compound & case & functional & remark & result \\
\hline
NO-covered Si-terminated C54-TiSi$_2$(111) & 1.36 nm² cell & rev-vdW-DF2 & not checked against measurements & mean adsorption energy per adsorbate (negative if bound) (0.7 per nm²) -2.67 eV; mean adsorption energy per adsorbate (negative if bound) (2.9 per nm²) -2.65 eV; mean adsorption energy per adsorbate (negative if bound) (4.4 per nm²) -2.59 eV \\
an adlayer of NO on Rh(111) & 1.01 nm² cell & rev-vdW-DF2 & - & mean adsorption energy per adsorbate (negative if bound) (1.0 per nm²) -2.68 eV; mean adsorption energy per adsorbate (negative if bound) (4.0 per nm²) -2.65 eV; mean adsorption energy per adsorbate (negative if bound) (6.0 per nm²) -2.62 eV; mean adsorption energy per adsorbate (negative if bound) (7.9 per nm²) -2.60 eV; mean adsorption energy per adsorbate (negative if bound) (9.9 per nm²) -2.45 eV; mean adsorption energy per adsorbate (negative if bound) (11.9 per nm²) -2.31 eV \\
C$_6$H$_6$(ads) on Ru(10-15) & 1.69 nm² cell & r2SCAN+rVV10//rev-vdW-DF2 & not checked against measurements; at best metastable in rev-vdW-DF2; a forced packing, past saturation & mean adsorption energy per adsorbate (negative if bound) (3.5 per nm²) -1.46 eV \\
NO overlayer on θ-CuAl$_2$(001) with Al termination & 1.46 nm² cell & RPBE//rev-vdW-DF2 & not checked against measurements; the surface itself rearranges; lies above a mixture of thinner and denser layers in rev-vdW-DF2 & mean adsorption energy per adsorbate (negative if bound) (4.1 per nm²) -2.89 eV \\